[LDA] BN, nanosheet, bilayer, one layer rotated by 180°, N at the hollow site: CBM depth below vacuum = 2.21 eV
[GW (G0W0 from LDA)] CsNaS (space group P4/nmm, no. 129): calculated bandgap energy = 3.54 eV
[PBE+D3(BJ)] InTe, nanosheet, bilayer, one layer rotated by 180°, Te directly above Te: CBM depth below vacuum = 3.95 eV
[MACE-MPA-0+D3(BJ) (machine-learned potential)] WSeS (space group P-3m1, no. 164), 2:2 superlattice: volume per atom = 18.9 Å³ per atom
[r²SCAN] Ti2SiPb (space group Pmmm, no. 47) (remark: doubtful: the cell's symmetry or starting geometry may have kept it from a lower structure): density of electronic states g(E) within roughly 0.4 eV on either side of the Fermi level = 0.611 states/eV per atom
[HSE06@PBE] InGaS2, nanosheet, bilayer, one layer rotated by 180°, S directly above Ga: calculated minimum direct band gap = 2.289 eV
[r²SCAN] Al2AsP (space group R3m), 1 + 1 superlattice: volume per atom = 21.6 Å³ per atom
[PBE] Mg2Zn2SSe2Te (space group Fmm2, no. 42), 1:1 superlattice: directionally averaged hole effective mass (harmonic mean) = 0.393 m_e